With rev-vdW-DF2, we obtain for a substitutional bromine impurity on a host site 3.9 Å below the stepped (10-15) face of ruthenium (remark: this method missed its lab check on pure metals) an incorporation energy of Br in place of Ru (Br supplied by gaseous HBr minus ½ H2, displaced atom going to crystalline Ru) of 4.07 eV. Calculations on the Si-terminated (112) slab of tetragonal MoSi2 with W substituted at one Si site 4.4 Å below the surface with RPBE on rescaled rev-vdW-DF2 geometries (remark: the same calculation in rev-vdW-DF2 missed its lab check on pure metals) yield an E_sub (W replacing Si, solid W and Si as references) of 2.43 eV. Calculations on Ga in place of one Si atom 3.0 Å below the Co/Si-terminated CoSi(100) surface with RPBE on rescaled rev-vdW-DF2 geometries (remark: the same calculation in rev-vdW-DF2 missed its lab check on pure metals; the clean slab may be magnetic) yield an E_form(Ga_Si) with respect to GaH3(g) − 3/2 H2(g) and solid Si of -0.36 eV. Calculations on Si in place of one Al atom 4.1 Å below the Al/Co-terminated CoAl(110) surface with RPBE on rescaled rev-vdW-DF2 geometries (remark: the same calculation in rev-vdW-DF2 missed its lab check on pure metals) yield an E_sub (Si replacing Al, solid Si and Al as references) of -0.06 eV.